First-principles data

formula  symmetry  theory  density of states within about 0.4 eV of the Fermi level [states/eV per atom]
MgScCuZn  F-43m, #216  DFT (LDA)  0.545